formula	space group	system	theory	remark	result
CaSeF6	R-3	holes	r2SCAN with spin–orbit coupling	-	S (300 K, doping 1e+18 cm⁻³) 715 uV/K; S (300 K, doping 1e+19 cm⁻³) 517 uV/K; S (300 K, doping 1e+20 cm⁻³) 326 uV/K; S (300 K, doping 1e+21 cm⁻³) 158 uV/K
Ba2SrUO6	P2_1/c	holes	r2SCAN with spin–orbit coupling	-	S (300 K, doping 1e+18 cm⁻³) 723 uV/K; S (300 K, doping 1e+19 cm⁻³) 525 uV/K; S (300 K, doping 1e+20 cm⁻³) 332 uV/K; S (300 K, doping 1e+21 cm⁻³) 160 uV/K
phenakite (Be2SiO4)	-	holes	r2SCAN with spin–orbit coupling	-	S (300 K, doping 1e+18 cm⁻³) 716 uV/K; S (300 K, doping 1e+19 cm⁻³) 518 uV/K; S (300 K, doping 1e+20 cm⁻³) 324 uV/K; S (300 K, doping 1e+21 cm⁻³) 154 uV/K
RhAsSe	P2_13	conduction electrons	HSE06 with spin–orbit coupling	-	S (300 K, doping 1e+18 cm⁻³) -604 uV/K; S (300 K, doping 1e+19 cm⁻³) -409 uV/K; S (300 K, doping 1e+20 cm⁻³) -235 uV/K; S (300 K, doping 1e+21 cm⁻³) -108 uV/K
ordered Sn0.125Ge0.875Te	R3m	conduction electrons	r2SCAN with spin–orbit coupling	The undoped crystal's own electrons and holes change the coefficient by 10 μV/K or more up to 10¹⁹ per cm³ at 600 K and up to 10¹⁹ at 900 K, and the second set's often at heavier doping and lower temperature too. Those values, of which some even have their sign reversed, hang on the gap, and on giving electrons and holes the same relaxation time. r2SCAN usually makes a gap too narrow. HSE06 gives these bands a gap of 0.53 eV	S (300 K, doping 1e+18 cm⁻³) -400 uV/K; S (300 K, doping 1e+19 cm⁻³) -216 uV/K; S (300 K, doping 1e+20 cm⁻³) -93 uV/K; S (300 K, doping 1e+21 cm⁻³) -60 uV/K
Sr6BiAl(BO3)6	R-3	holes	r2SCAN with spin–orbit coupling	-	S (300 K, doping 1e+18 cm⁻³) 705 uV/K; S (300 K, doping 1e+19 cm⁻³) 507 uV/K; S (300 K, doping 1e+20 cm⁻³) 308 uV/K; S (300 K, doping 1e+21 cm⁻³) 105 uV/K
La4N2Te2S	C2/m	conduction electrons	r2SCAN with spin–orbit coupling	The undoped crystal's own electrons and holes change the coefficient by 10 μV/K or more up to 10¹⁹ per cm³ at 900 K, and the second set's often at heavier doping and lower temperature too. Those values hang on the gap, and on giving electrons and holes the same relaxation time. r2SCAN usually makes a gap too narrow. HSE06 gives these bands a gap of 1.10 eV	S (300 K, doping 1e+18 cm⁻³) -541 uV/K; S (300 K, doping 1e+19 cm⁻³) -344 uV/K; S (300 K, doping 1e+20 cm⁻³) -157 uV/K; S (300 K, doping 1e+21 cm⁻³) -29 uV/K
Sr3Y(BO3)3	R-3	conduction electrons	HSE06 with spin–orbit coupling	-	S (300 K, doping 1e+18 cm⁻³) -409 uV/K; S (300 K, doping 1e+19 cm⁻³) -218 uV/K; S (300 K, doping 1e+20 cm⁻³) -71 uV/K
Ta9VO25	I-4	conduction electrons	r2SCAN with spin–orbit coupling	-	S (300 K, doping 1e+18 cm⁻³) -617 uV/K; S (300 K, doping 1e+19 cm⁻³) -418 uV/K; S (300 K, doping 1e+20 cm⁻³) -218 uV/K; S (300 K, doping 1e+21 cm⁻³) -20 uV/K
marcasite-type RuP2	Pnnm	holes	HSE06 with spin–orbit coupling	-	S (300 K, doping 1e+18 cm⁻³) 503 uV/K; S (300 K, doping 1e+19 cm⁻³) 308 uV/K; S (300 K, doping 1e+20 cm⁻³) 135 uV/K; S (300 K, doping 1e+21 cm⁻³) 42 uV/K
WO3	P2_1/c	holes	r2SCAN with spin–orbit coupling	-	S (300 K, doping 1e+18 cm⁻³) 718 uV/K; S (300 K, doping 1e+19 cm⁻³) 520 uV/K; S (300 K, doping 1e+20 cm⁻³) 322 uV/K; S (300 K, doping 1e+21 cm⁻³) 136 uV/K
Ba3SrTa2O9	P-3m1	holes	HSE06 with spin–orbit coupling	-	S (300 K, doping 1e+18 cm⁻³) 764 uV/K; S (300 K, doping 1e+19 cm⁻³) 566 uV/K; S (300 K, doping 1e+20 cm⁻³) 368 uV/K; S (300 K, doping 1e+21 cm⁻³) 176 uV/K
CaCl2·6H2O	P321	conduction electrons	r2SCAN with spin–orbit coupling	-	S (300 K, doping 1e+18 cm⁻³) -394 uV/K; S (300 K, doping 1e+19 cm⁻³) -204 uV/K; S (300 K, doping 1e+20 cm⁻³) -64 uV/K
AsSeS	C2/m	holes	r2SCAN with spin–orbit coupling	The undoped crystal's own electrons and holes change the coefficient by 10 μV/K or more up to 10¹⁹ per cm³ at 600 K and up to 10²⁰ at 900 K, and the second set's often at heavier doping and lower temperature too. Those values, of which some even have their sign reversed, hang on the gap, and on giving electrons and holes the same relaxation time. r2SCAN usually makes a gap too narrow. HSE06 gives these bands a gap of 0.69 eV	S (300 K, doping 1e+18 cm⁻³) 613 uV/K; S (300 K, doping 1e+19 cm⁻³) 420 uV/K; S (300 K, doping 1e+20 cm⁻³) 233 uV/K; S (300 K, doping 1e+21 cm⁻³) 89 uV/K
Ba(PF6)F	P-1	electrons	r2SCAN with spin–orbit coupling	-	S (300 K, doping 1e+18 cm⁻³) -433 uV/K; S (300 K, doping 1e+19 cm⁻³) -240 uV/K; S (300 K, doping 1e+20 cm⁻³) -84 uV/K
grossite (CaAl4O7)	-	holes	r2SCAN with spin–orbit coupling	-	S (300 K, doping 1e+18 cm⁻³) 676 uV/K; S (300 K, doping 1e+19 cm⁻³) 478 uV/K; S (300 K, doping 1e+20 cm⁻³) 280 uV/K; S (300 K, doping 1e+21 cm⁻³) 77 uV/K
AgP3O8	C2/m	holes	HSE06 with spin–orbit coupling	The holes are so heavy that they may hop rather than move in bands, which the calculation assumes	S (300 K, doping 1e+18 cm⁻³) 819 uV/K; S (300 K, doping 1e+19 cm⁻³) 621 uV/K; S (300 K, doping 1e+20 cm⁻³) 422 uV/K; S (300 K, doping 1e+21 cm⁻³) 224 uV/K
AgCu2PS4	Pmn2_1	holes	HSE06 with spin–orbit coupling	-	S (300 K, doping 1e+18 cm⁻³) 454 uV/K; S (300 K, doping 1e+19 cm⁻³) 261 uV/K; S (300 K, doping 1e+20 cm⁻³) 102 uV/K; S (300 K, doping 1e+21 cm⁻³) 54 uV/K
MgSb2Te4	R-3m	electrons	r2SCAN with spin–orbit coupling	The undoped crystal's own electrons and holes change the coefficient by 10 μV/K or more up to 10¹⁸ per cm³ at 600 K and up to 10¹⁹ at 900 K, and the second set's often at heavier doping and lower temperature too. Those values hang on the gap, and on giving electrons and holes the same relaxation time. r2SCAN usually makes a gap too narrow. HSE06 gives these bands a gap of 0.48 eV	S (300 K, doping 1e+18 cm⁻³) -300 uV/K; S (300 K, doping 1e+19 cm⁻³) -140 uV/K; S (300 K, doping 1e+20 cm⁻³) -100 uV/K; S (300 K, doping 1e+21 cm⁻³) -62 uV/K
Li4Ba3Sn8	C2/m	conduction electrons	HSE06 with spin–orbit coupling	-	S (300 K, doping 1e+18 cm⁻³) -40 uV/K; S (300 K, doping 1e+19 cm⁻³) -41 uV/K; S (300 K, doping 1e+20 cm⁻³) -40 uV/K; S (300 K, doping 1e+21 cm⁻³) -7 uV/K
ZrSnO4	Cmmm	conduction electrons	HSE06 with spin–orbit coupling	-	S (300 K, doping 1e+18 cm⁻³) -374 uV/K; S (300 K, doping 1e+19 cm⁻³) -187 uV/K; S (300 K, doping 1e+20 cm⁻³) -56 uV/K
Sr2Al2GeO7	P2_1	conduction electrons	r2SCAN with spin–orbit coupling	-	S (300 K, doping 1e+18 cm⁻³) -390 uV/K; S (300 K, doping 1e+19 cm⁻³) -200 uV/K; S (300 K, doping 1e+20 cm⁻³) -62 uV/K
gamma-GeSe	P6_3mc	conduction electrons	HSE06 with spin–orbit coupling	-	S (300 K, doping 1e+18 cm⁻³) -405 uV/K; S (300 K, doping 1e+19 cm⁻³) -319 uV/K; S (300 K, doping 1e+20 cm⁻³) -137 uV/K; S (300 K, doping 1e+21 cm⁻³) -45 uV/K
Ba3Sn2O7	Cmmm	holes	HSE06 with spin–orbit coupling	-	S (300 K, doping 1e+18 cm⁻³) 606 uV/K; S (300 K, doping 1e+19 cm⁻³) 409 uV/K; S (300 K, doping 1e+20 cm⁻³) 228 uV/K; S (300 K, doping 1e+21 cm⁻³) 125 uV/K
ordered Sr0.75Ca0.25F2	I4/mmm	conduction electrons	HSE06 with spin–orbit coupling	-	S (300 K, doping 1e+18 cm⁻³) -413 uV/K; S (300 K, doping 1e+19 cm⁻³) -222 uV/K; S (300 K, doping 1e+20 cm⁻³) -73 uV/K
Nb2NiRuSn2	I-42d	conduction electrons	HSE06 with spin–orbit coupling	-	S (300 K, doping 1e+18 cm⁻³) -491 uV/K; S (300 K, doping 1e+19 cm⁻³) -296 uV/K; S (300 K, doping 1e+20 cm⁻³) -126 uV/K; S (300 K, doping 1e+21 cm⁻³) -36 uV/K
MgAgAs-type ErAuSn	-	conduction electrons	r2SCAN with spin–orbit coupling	The undoped crystal's own electrons and holes change the coefficient by 10 μV/K or more up to 10²⁰ per cm³ at 300 K, up to 10²⁰ at 600 K and up to 10²⁰ at 900 K, and the second set's often at heavier doping and lower temperature too. Those values hang on the overlap, and on giving electrons and holes the same relaxation time. r2SCAN can close a real gap. In the DFT code and without spin-orbit coupling, HSE06 gives these bands a gap of 0.20 eV	S (300 K, doping 1e+18 cm⁻³) -38 uV/K; S (300 K, doping 1e+19 cm⁻³) -49 uV/K; S (300 K, doping 1e+20 cm⁻³) -96 uV/K; S (300 K, doping 1e+21 cm⁻³) -34 uV/K
ScI3	R-3	holes	HSE06 with spin–orbit coupling	-	S (300 K, doping 1e+18 cm⁻³) 536 uV/K; S (300 K, doping 1e+19 cm⁻³) 340 uV/K; S (300 K, doping 1e+20 cm⁻³) 159 uV/K; S (300 K, doping 1e+21 cm⁻³) 41 uV/K
ordered CdTe0.25Se0.75	Pmm2	holes	r2SCAN with spin–orbit coupling	The undoped crystal's own electrons and holes change the coefficient by 10 μV/K or more up to 10¹⁸ per cm³ at 900 K, and the second set's often at heavier doping and lower temperature too. Those values hang on the gap, and on giving electrons and holes the same relaxation time. r2SCAN usually makes a gap too narrow. HSE06 gives these bands a gap of 1.16 eV	S (300 K, doping 1e+18 cm⁻³) 452 uV/K; S (300 K, doping 1e+19 cm⁻³) 266 uV/K; S (300 K, doping 1e+20 cm⁻³) 121 uV/K; S (300 K, doping 1e+21 cm⁻³) 28 uV/K
Ba(PF6)2	P-4m2	conduction electrons	HSE06 with spin–orbit coupling	-	S (300 K, doping 1e+18 cm⁻³) -433 uV/K; S (300 K, doping 1e+19 cm⁻³) -240 uV/K; S (300 K, doping 1e+20 cm⁻³) -84 uV/K
BaCu2SnS4	C2	conduction electrons	r2SCAN with spin–orbit coupling	-	S (300 K, doping 1e+18 cm⁻³) -358 uV/K; S (300 K, doping 1e+19 cm⁻³) -173 uV/K; S (300 K, doping 1e+20 cm⁻³) -51 uV/K; S (300 K, doping 1e+21 cm⁻³) -27 uV/K
InGaTeO6	P-31c	conduction electrons	HSE06 with spin–orbit coupling	-	S (300 K, doping 1e+18 cm⁻³) -321 uV/K; S (300 K, doping 1e+19 cm⁻³) -142 uV/K; S (300 K, doping 1e+20 cm⁻³) -37 uV/K